Q: What does PBEsol give for the Rb-Ti-In-Bi compound Rb2Ti3InBi4 [R-3m, #166]?
A: The V/N is 30 Å³/atom.

Task: estimate the r2SCAN+rVV10 result for In2SiF6 [Fm-3m, #225].
Answer: V/N 16 Å³/atom

Q: What does r²SCAN give for Ti3S4 (titanium sulfide) [P6_3/m, #176]?
A: The V/N is 19 Å³/atom.

Q: What does r2SCAN+rVV10 give for ordered TlCd0.5Zn0.5F3 [P2/c, #13]?
A: The V/N is 16 Å³/atom.

Task: estimate the r²SCAN result for Ti2VN3 (titanium vanadium nitride) [Pnma, #62].
Answer: V/N 9 Å³/atom

Task: estimate the HSE06 result for Mg38GeO40 [P1, #1].
Answer: V/N 9 Å³/atom

Q: What does r²SCAN give for YMgScO4 (yttrium magnesium scandium oxide) [Pnma, #62]?
A: The V/N is 11 Å³/atom.

Task: estimate the r2SCAN+U result for ordered YW0.125Mo0.875O3 [P1, #1].
Answer: V/N 12 Å³/atom

Q: What does r2SCAN+rVV10 give for SnSbSe2I [P321, #150]?
A: The V/N is 32 Å³/atom.

Task: estimate the r2SCAN+U result for PbCu4Co6Mn2O16 [C2/m, #12].
Answer: V/N 11 Å³/atom

Q: What does r²SCAN give for Rb3Ac2AuS4 (rubidium actinium gold sulfide) [P2/m, #10]?
A: The V/N is 35 Å³/atom.

Task: estimate the r²SCAN result for the Hf-Cu compound HfCu2 [P6/mmm, #191].
Answer: V/N 15 Å³/atom

Task: estimate the r²SCAN result for Hf(CN2)Cl2 [Cmmm].
Answer: V/N 23 Å³/atom

Q: What does PBEsol give for Nb5O4 (niobium oxide) [I4/m, #87]?
A: The V/N is 12 Å³/atom.

Q: What does r²SCAN give for Cu2Mg7Zn19Te27 (copper magnesium zinc telluride) [Imm2, #44]?
A: The V/N is 29 Å³/atom.

Task: estimate the HSE06 result for MgGa2SiAs4 [I-42m, #121].
Answer: V/N 23 Å³/atom